Simulation summary

When Ba2UMnO6 [Fm-3m] is calculated with PBEsol+U, the maximum spin magnetic moment on a single atom is 3.647 Bohr magnetons. When CaMnPH [#186] (on the lattice of CaCdPH) is calculated with PBEsol+DMFT, the largest persistent d-electron local moment in the paramagnet is 3.959 Bohr magnetons and the highest instantaneous on-site magnetic moment of the d electrons is 4.047 Bohr magnetons. When Ga2Al3B3P8 [#187] is calculated with rev-vdW-DF2, the DOS near EF (about ±0.4 eV) is 0.343 states/eV per atom. We ran PBEsol on Mn2Ga2Si [#164] and found that its unit-cell edge length a is 3.998 Å, its c-axis lattice parameter is 4.981 Å, its crystal density is 6.682 g/cc, its ⟨dNN⟩ is 2.407 Å, its shortest Si–neighbor distance in the first coordination shell is 2.375 Å and its largest Si–ligand distance in the first coordination shell is 2.375 Å. We ran PBEsol on GdPdAl [#189] and found that its speed of sound (shear waves, polycrystal) is 2.019 km/s and its ΘD (elastic) is 250.3 K. When V2TiReS8 [#6] is calculated with BEEF-vdW, the DOS near EF (about ±0.4 eV) is 0.516 states/eV per atom. We ran HSEsol on NiCuAl [#74] (at 6 GPa) and found that its cell volume per atom is 11.7 Å^3/atom. We ran HSE06 on CoSb3Se3S5 [#8] and found that its DOS near EF (about ±0.4 eV) is 0.265 states/eV per atom. When BaCdPF [P4/nmm] is calculated with r2SCAN, the cell volume per atom is 22.5 Å^3/atom. We ran PET-OMat-S (machine-learned potential) on WIrCo2 [#63] (remark: without LO-TO splitting) and found that its top zone-centre optical mode is 268 cm-1. When Cd3SeTe2 [C2/c] is calculated with MACE-MPA-0 (machine-learned potential), the E_f is -0.36 eV per atom. We ran MS0 on Ba2VInAl2S8 [#111] and found that its computed bandgap is 1.85 eV. We ran TASK on BeCu2SiTeSe3 [Pm] and found that its DOS near EF (about ±0.4 eV) is 0.211 states/eV per atom. When V7Ge [#200] is calculated with WC, the E_f is -0.20 eV per atom. We ran rVV10 on SnFBr [#11] and found that its unit-cell edge length a is 6.113 Å, its unit-cell edge length b is 4.436 Å, its c-axis lattice parameter is 6.344 Å, its crystal density is 4.627 g/cc, its ⟨dNN⟩ is 2.471 Å and its ∠(a, c) of the conventional cell is 114.8 deg. We ran r2SCAN on Ta2GaC MAX phase [#194] (+1% biaxial strain in the (0001) plane) and found that its unit-cell edge length a is 3.139 Å, its c-axis lattice parameter is 13.44 Å, its crystal density is 12.85 g/cc, its ⟨dNN⟩ is 2.339 Å, its shortest C–neighbor distance in the first coordination shell is 2.184 Å and its largest C–ligand distance in the first coordination shell is 2.184 Å. Experiment gives unstrained Ta2GaC (MAX phase, P63/mmc) a = 3.1, c = 13.57 Å. Experiment gives unstrained Ta2GaC (P63/mmc) a density of 13.01 g/cm³ (X-ray diffraction).